DFT results

r²SCAN with HSE06 band edges run on Pb3Li14Rb2O14 (Immm), H interstitial defect (H_i), in the growth environment that most promotes this defect (remark: further charges may be stable) finished: formation energy (charge +1, Fermi level at VBM) = -1.28 eV, formation energy (charge -1, Fermi level at VBM) = 4.59 eV
r²SCAN+rVV10 with HSE06 band edges run on SnIn2MgAs4 (I-42m), Sn antisite on the In site (Sn_In), in the growth environment that most promotes this defect finished: formation energy (charge +1, Fermi level at VBM) = -0.62 eV, formation energy (charge 0, Fermi level at VBM) = 0.29 eV
r²SCAN+rVV10 with HSE06 band edges run on C2H9BKN (P2_1/c), N vacancy (V_N), atomic chemical potentials pinned by the products of host decomposition finished: formation energy (charge +1, Fermi level at VBM) = -0.91 eV, formation energy (charge 0, Fermi level at VBM) = 0.51 eV, formation energy (charge -1, Fermi level at VBM) = 3.80 eV
r²SCAN with HSE06 band edges run on wurtzite ZnS (P6_3mc), Li at the Zn position (Li_Zn), in the growth environment that most promotes this defect (remark: further charges may be stable) finished: formation energy (charge +1, Fermi level at VBM) = 1.34 eV, formation energy (charge 0, Fermi level at VBM) = 1.32 eV, formation energy (charge -1, Fermi level at VBM) = 1.51 eV